Rb2CdUTe4 (P2/m) | r2SCAN+rVV10 | unscreened plasma frequency: 1.14 eV | root-mean-square Fermi velocity: 2.53 ×10⁵ m/s | electrical resistivity times electron MFP: 127 ×10⁻¹⁶ Ω m² | lowest free-carrier plasma energy: 0.14 eV | maximum plasma frequency: 1.92 eV | product of resistivity and electron mean free path along the most favourable axis: 51.2 ×10⁻¹⁶ Ω m²
B19 TiPd (Pmma) | r2SCAN meta-GGA | unscreened plasma frequency: 3.83 eV | root-mean-square Fermi velocity: 3.11 ×10⁵ m/s | electrical resistivity times electron MFP: 11.4 ×10⁻¹⁶ Ω m² | lowest free-carrier plasma energy: 3.71 eV | maximum plasma frequency: 3.95 eV | product of resistivity and electron mean free path along the most favourable axis: 10.2 ×10⁻¹⁶ Ω m²
YPd2Au4 (I4/mmm) | r2SCAN meta-GGA | unscreened plasma frequency: 4.47 eV | root-mean-square Fermi velocity: 5.67 ×10⁵ m/s | electrical resistivity times electron MFP: 15.2 ×10⁻¹⁶ Ω m² | lowest free-carrier plasma energy: 3.42 eV | maximum plasma frequency: 4.91 eV | product of resistivity and electron mean free path along the most favourable axis: 12.9 ×10⁻¹⁶ Ω m²
Sr3Rh4Al12 (P63/mmc) | r2SCAN meta-GGA | unscreened plasma frequency: 2.09 eV | root-mean-square Fermi velocity: 3.22 ×10⁵ m/s | electrical resistivity times electron MFP: 42.0 ×10⁻¹⁶ Ω m² | lowest free-carrier plasma energy: 1.37 eV | maximum plasma frequency: 2.36 eV | product of resistivity and electron mean free path along the most favourable axis: 34.0 ×10⁻¹⁶ Ω m²